Simulation summary

When the gas-phase insertion Pt(MeCp)(CH3)3 + SiH2 → Pt(SiH2CH3)(MeCp)(CH3)2 is calculated with ωB97M-V//ωB97X-D3(BJ) (remark: this method missed its lab check on transition metals' reaction enthalpies), the enthalpy of reaction at 298 K is -347.2 kJ mol⁻¹, the Gibbs free energy change for the reaction at 100 °C and 1 bar is -281.9 kJ mol⁻¹, the Gibbs free energy change for the reaction at 200 °C and 1 bar is -264.8 kJ mol⁻¹, the Gibbs free energy change for the reaction at 300 °C and 1 bar is -247.9 kJ mol⁻¹ and the Gibbs free energy change for the reaction at 400 °C and 1 bar is -231.2 kJ mol⁻¹.
When the gas-phase reaction ZrCl3(OEt) → ZrCl3(OH) + C2H4 is calculated with CCSD(T)//PBE0-D3(BJ) (remark: not checked against measurements), the reaction enthalpy at 298 K is 71.3 kJ mol⁻¹.
We ran ωB97M-V//ωB97X-D3(BJ) on the gas-phase protolysis Rh(acac)(cod) + HCOOH → Rh(HCOO)(cod) + Hacac (Hacac: acetylacetone (enol), acac: acetylacetonate, cod: 1,5-cyclooctadiene) (remark: this method missed its lab check on transition metals' reaction enthalpies) and found that its enthalpy of reaction at 298 K is 39.6 kJ mol⁻¹, its Gibbs free energy change for the reaction at 100 °C and 1 bar is 32.3 kJ mol⁻¹, its Gibbs free energy change for the reaction at 200 °C and 1 bar is 30.0 kJ mol⁻¹, its Gibbs free energy change for the reaction at 300 °C and 1 bar is 27.7 kJ mol⁻¹ and its Gibbs free energy change for the reaction at 400 °C and 1 bar is 25.4 kJ mol⁻¹.
We ran ωB97M-V//ωB97X-D3(BJ) on the gas-phase ligand-exchange reaction ZrF4 + AlI3 → ZrF3I + AlFI2 (remark: not checked against measurements) and found that its enthalpy of reaction at 298 K is 6.3 kJ mol⁻¹, its Gibbs free energy change for the reaction at 100 °C and 1 bar is -2.5 kJ mol⁻¹, its Gibbs free energy change for the reaction at 200 °C and 1 bar is -5.0 kJ mol⁻¹, its Gibbs free energy change for the reaction at 300 °C and 1 bar is -7.5 kJ mol⁻¹ and its Gibbs free energy change for the reaction at 400 °C and 1 bar is -10.0 kJ mol⁻¹.
When the gas-phase reaction cyclo[C(CH2CH3)CH2CH2CH2CH] → cyclo[C(CH2CH3)CHCH2CHCH] + H2 is calculated with CCSD(T)//PBE0-D3(BJ) (remark: not checked against measurements), the reaction enthalpy at 298 K is 102.1 kJ mol⁻¹.
We ran r2SCAN-D4//ωB97X-D3(BJ) on the gas-phase reaction MoOF4 + Si(OH)(OSiH3)3 → MoO(OSi(OSiH3)3)F3 + HF (second reactant: a molecular model of a lone silanol; surface modeled: silica) (remark: not checked against measurements; the new group bends back onto the metal, which a surface may not allow) and found that its enthalpy of reaction at 298 K is -5.3 kJ mol⁻¹.
When the gas-phase oxidative addition MoCp(CO)(NO) + CH4 → MoH(CH3)Cp(CO)(NO) is calculated with ωB97M-V//ωB97X-D3(BJ) (ωB97X-V for some structures) (remark: this method missed its lab check on transition metals' reaction enthalpies), the enthalpy of reaction at 298 K is -35.0 kJ mol⁻¹, the Gibbs free energy change for the reaction at 100 °C and 1 bar is 20.9 kJ mol⁻¹, the Gibbs free energy change for the reaction at 200 °C and 1 bar is 35.7 kJ mol⁻¹, the Gibbs free energy change for the reaction at 300 °C and 1 bar is 50.2 kJ mol⁻¹ and the Gibbs free energy change for the reaction at 400 °C and 1 bar is 64.5 kJ mol⁻¹.
We ran ωB97M-V//PBE0-D3(BJ) on the gas-phase reaction Rh(acnac)3 + H2 → RhH(acnac)2 + Hacnac (acnac: 4-methylamino-3-penten-2-onato) (remark: not checked against measurements) and found that its reaction enthalpy at 298 K is 64.4 kJ mol⁻¹, its ΔG_rxn at 298 K and 1 bar is 30 kJ mol⁻¹, its ΔG_rxn at 500 K and 1 bar is 7 kJ mol⁻¹ and its ΔG_rxn at 700 K and 1 bar is -14 kJ mol⁻¹.
When the insertion reaction SiH2Cl2 + SiCl2 → SiHCl2SiHCl2 in the gas phase is calculated with ωB97M-V//ωB97X-D3(BJ), the enthalpy of reaction at 298 K is -120.3 kJ mol⁻¹, the Gibbs free energy change for the reaction at 100 °C and 1 bar is -57.0 kJ mol⁻¹, the Gibbs free energy change for the reaction at 200 °C and 1 bar is -39.3 kJ mol⁻¹, the Gibbs free energy change for the reaction at 300 °C and 1 bar is -21.6 kJ mol⁻¹ and the Gibbs free energy change for the reaction at 400 °C and 1 bar is -4.0 kJ mol⁻¹.
When the gas-phase silylation Ir(MeCp)(cod) + SiH4 → Ir(SiH3)(cod) + MeCpH (MeCpH: 1-methylcyclopentadiene, cod: 1,5-cyclooctadiene) is calculated with r2SCAN-D4//ωB97X-D3(BJ) (remark: not checked against measurements), the enthalpy of reaction at 298 K is 185.6 kJ mol⁻¹.
When the gas-phase reaction SiCl3OCH(CH2N(CH3)2)(CH3) → CH3N(CH2)CH3 + SiCl3OCHCH3 is calculated with ωB97M(2)//PBE0-D3(BJ) (remark: not checked against measurements), the reaction enthalpy at 298 K is 348.9 kJ mol⁻¹.
When the reaction of MoO2Cl2 with Si2H6 to form MoO2(SiH3)Cl and SiH3Cl in the gas phase is calculated with r2SCAN-D4//ωB97X-D3(BJ) (remark: not checked against measurements; a species has a lower, rearranged form), the enthalpy of reaction at 298 K is 36.6 kJ mol⁻¹.
We ran CCSD(T)//PBE0-D3(BJ) on the gas-phase reaction GeEtCl3 → GeHCl3 + C2H4 (remark: not checked against measurements) and found that its reaction enthalpy at 298 K is 141.1 kJ mol⁻¹.
When the gas-phase reaction Ru(C6H6)(tmm) → Ru(tmm) + C6H6 (tmm: trimethylenemethane) is calculated with PBE0-D3(BJ) (remark: not checked against measurements), the reaction enthalpy at 298 K is 283.6 kJ mol⁻¹ and the molar reaction entropy at 298 K, 1 bar is 175 J/(mol K).
We ran r2SCAN-D4//PBE0-D3(BJ) on the gas-phase reaction cyclo[CH(CH3)CH2CH2CH2CH2CH2] → cyclo[C(CH3)CH2CH2CH2CH2CH2] + H (remark: not checked against measurements) and found that its reaction enthalpy at 298 K is 377.8 kJ mol⁻¹.
When Ga(CH3)3 + HCl → Ga(CH3)2Cl + CH4 (gas-phase protonolysis) is calculated with r2SCAN-D4//ωB97X-D3(BJ), the enthalpy of reaction at 298 K is -157.2 kJ mol⁻¹.
When the gas-phase abstraction Ru(dmpd)2 + CH3 → Ru(CH3C(CH2)CHC(CH2)CH2)(dmpd) + CH4 (dmpd: 2,4-dimethylpentadienyl) is calculated with PW6B95-D3(BJ)//ωB97X-D3(BJ) (remark: the same calculation in ωB97M-V missed its lab check on transition metals' reaction enthalpies), the enthalpy of reaction at 298 K is -33.0 kJ mol⁻¹.
When the gas-phase ligand-exchange reaction MoF5 + SiH2Cl2 → MoClF4 + SiH2ClF is calculated with ωB97M-V//ωB97X-D3(BJ) (remark: not checked against measurements), the enthalpy of reaction at 298 K is -44.6 kJ mol⁻¹, the Gibbs free energy change for the reaction at 100 °C and 1 bar is -44.1 kJ mol⁻¹, the Gibbs free energy change for the reaction at 200 °C and 1 bar is -44.3 kJ mol⁻¹, the Gibbs free energy change for the reaction at 300 °C and 1 bar is -44.5 kJ mol⁻¹ and the Gibbs free energy change for the reaction at 400 °C and 1 bar is -44.8 kJ mol⁻¹.
When the gas-phase reaction Ru(C2H5)Cp(CO) + Si(OOH)(OSiH3)3 → RuH(OOSi(OSiH3)3)(C2H5)Cp(CO) (second reactant: a molecular model of a hydroperoxide; surface modeled: silica) is calculated with PW6B95-D3(BJ)//ωB97X-D3(BJ) (remark: not checked against measurements; a species has a lower, rearranged form), the enthalpy of reaction at 298 K is -0.5 kJ mol⁻¹.
When the gas-phase ligand-exchange reaction WF6 + Zn(C2H5)2 → W(C2H5)F5 + Zn(C2H5)F is calculated with PW6B95-D3(BJ)//ωB97X-D3(BJ) (remark: not checked against measurements), the enthalpy of reaction at 298 K is 33.6 kJ mol⁻¹.
When the gas-phase oxidative addition Mo(CH2CHCH2)Cp(CO) + SiH2Cl2 → Mo(CH2CHCH2)(SiH2Cl)CpCl(CO) is calculated with PBE0-D3(BJ)//ωB97X-D3(BJ) (remark: the same calculation in ωB97M-V missed its lab check on transition metals' reaction enthalpies), the enthalpy of reaction at 298 K is -99.9 kJ mol⁻¹.
When the gas-phase reaction SnMe(NMe2)3 → SnHMe(NMe2)2 + MeN=CH2 is calculated with r2SCAN-D4//PBE0-D3(BJ) (remark: not checked against measurements), the reaction enthalpy at 298 K is 101.5 kJ mol⁻¹.
We ran CCSD(T)//PBE0-D3(BJ) on the gas-phase reaction MoHBr4 → MoBr3 + HBr (remark: not checked against measurements) and found that its reaction enthalpy at 298 K is 56.1 kJ mol⁻¹.
When the gas-phase oxidative addition Pt(CH3)2(cod) + SiH4 → PtH(SiH3)(CH3)2(cod) (cod: 1,5-cyclooctadiene) is calculated with r2SCAN-D4//ωB97X-D3(BJ) (remark: the same calculation in ωB97M-V missed its lab check on transition metals' reaction enthalpies; a species has a lower, rearranged form), the enthalpy of reaction at 298 K is 8.9 kJ mol⁻¹.